Task: estimate the DFT-PBEsol result for fluorine at the chlorine position (2-fold site) in K2PuCl6 (space group C2/m) (site fraction 1/24).
Answer: total magnetization of the cell 16 μ_B and largest atomic spin magnetic moment 3.952 μ_B

Task: estimate the DFT-PBEsol result for silver at the iron position (site 2 of 4) in Fe13Ge3 (space group Pm-3m) (site fraction 1/26).
Answer: substitutional energy 1.57 eV

Task: estimate the PET-OMat-S (machine-learned potential) result for NbMo2 (space group I4/mmm).
Answer: atomic volume 16.6 Å^3/atom

Q: What does DFT-PBEsol give for half-Heusler MnIrSn?
A: The bulk modulus K is 135 GPa.

Task: estimate the MACE-MPA-0 (machine-learned potential) result for Zr2FePtSb2 (space group I-42d).
Answer: C44 59.71 GPa, Poisson's ratio (Hill) 0.326, aggregate compressional wave velocity V_P 4.979 km s⁻¹, polycrystalline transverse sound velocity 2.530 km s⁻¹ and elastic Debye temperature θ_D 309.9 K

Q: What does DFT-r2SCAN give for a neutral O vacancy (site 2 of 3) in Sc2MnNiO6 (space group P21/c) (40-atom cell, from the pure elements) (remark: not the ground state)?
A: The formation enthalpy is 4.23 eV.

Task: estimate the r²SCAN+SOC result for the SrPd5Bi2(001) surface (space group Immm) (slab thickness = 17.2 Å).
Answer: near-Fermi-level density of states (DOS, window half-width ≈ 0.2 eV) 0.495 states/eV per atom

Q: What does mBEEF give for a neutral missing hafnium atom in MgHfNi4 (space group F-43m) (24-atom simulation cell)?
A: The near-Fermi-level density of states (DOS, window half-width ≈ 0.4 eV) is 0.817 states/eV per atom.

Q: What does DFT (LDA) give for the MgRh3In2(10-10) surface (space group P-3m1) (slab thickness = 7.7 Å) (remark: doubtful: it includes the strain energy of another functional's geometry)?
A: The surface energy σ is 2.21 J/m^2.

Task: estimate the vdW-DF2 result for YLu5Ru4Ni2 (space group I4/mmm) (remark: doubtful: it includes the strain energy of another functional's geometry).
Answer: formation energy per atom -0.51 eV/atom

Q: What does DFT (LDA) give for a 2D sheet of CdI2-type CaI2 (space group P-3m1) (thickness of 2 layers)?
A: The valence band maximum below the vacuum level is 6.89 eV.

Task: estimate the DFT-HSE06 result for a (001) thin film of PdAu2Cu2Zn2 (around 12 Å in thickness, indices relative to the ordered structure's axes, outermost Au exchanged for Ag) (remark: doubtful).
Answer: work function Φ 3.74 eV